## Co₂Si₂Zr (I4/mmm)
SCAN results
electronic density of states near the Fermi level (within about 0.4 eV): 0.457 states/eV per atom

## ZrHfSe4 (I-4m2), (100) surface, 5.3 Å film
HSE06 results
calculated VBM–CBM gap: 1.58 eV

## B₂CSe, atomically thin sheet
PBEsol results
harmonic mean of the directional hole effective masses: 0.249 m0

## Hf₂Se₄Te₂Zr (C2/m), atomically thin sheet, 1 ML
PBE+D3(BJ) results
formation energy: -1.04 eV/atom